Within HSE06, In on Hf's site in HfO2 (Pca21) (net spin 0 μB at charge -1 and 1 μB at charge -2) (remark: one charge is never the lowest (negative U); from an extrapolated curve; such values missed their lab check) is found to have an E(q = -2, Req of q = -1) − E(q = -2, Req of q = -2) of 0.84 eV and a mean number of phonons emitted (Huang–Rhys factor) on relaxing in charge state -2 from the charge -1 geometry of 20.

Within r²SCAN, a lithium–carbon defect pair (Liᵢ–C_{O}) in low quartz (SiO₂) (total spin moment of 1 μB in the +2 charge state and 2 μB in the +1 charge state, with a metastable structure in the +2 charge state) (remark: one charge is never the lowest (negative U); it has rearranged away from the named sites; the pair isn't bound at some charges; from an extrapolated curve; such values missed their lab check) is found to have an E(q = +2, Req of q = +1) − E(q = +2, Req of q = +2) of 1.31 eV.